DFT results

Formula & Symmetry & Case & Functional & Result \\
\hline
Ni3CuAl4 & Im-3m & neutral Ni vacancy, 32-atom cell & SG4 & mean density of states in a window of roughly ±0.4 eV centred on E$_{F}$ 0.351 states/eV per atom \\
GeSi5 & P2/c & neutral Ge-on-Si antisite (site 1 of 3), 48-atom cell & HSE06 & computed largest energy gap near the Fermi level 1.067 eV; computed energy gap between occupied and unoccupied states 1.067 eV \\